Simulation summary

PET-MAD-S 1.6 (machine-learned potential) run on Ta4V3 (#191) finished: lowest optical phonon at the zone centre (negative if imaginary) = 106.6 cm⁻¹
SCAN+rVV10 run on InTlF6 (#147) (remark: doubtful: it includes the strain energy of another functional's geometry) finished: formation energy = -2.34 eV per atom